Computed values

| formula | symmetry | theory | equilibrium volume V0 from a machine-learned potential [Å³ per atom] | ML-potential formation energy E_form [eV/atom] | MLIP-predicted energy above the convex hull of competing phases [meV per atom] |
|---|---|---|---|---|---|
| Ca₃Ge₂Si₂ | P-4m2, No. 115 | the learned potential PET-MAD, at its own relaxed structure and not DFT's | 22.79 | -0.593 | 25 |